Simulation summary

Cd3HgS2Te2 (#160)
functional: HISS+SOC
theoretical minimum vertical band gap: 0.494 eV
harmonic average of the effective mass of holes over crystal directions: 0.168 m_e

arsenic trioxide (#160), under uniaxial strain of -3% in the [1-100] direction, other dimensions fixed
functional: HSE06+D3
theoretical minimum vertical band gap: 4.938 eV
harmonic average of the effective mass of holes over crystal directions: 1.119 m_e
strain-induced change in total energy: 9.328 meV per atom
uniaxial normal stress (compression negative): -5.165 GPa
experimental value: unstrained As2O3 (monoclinic, P21/c): band gap 4.0 eV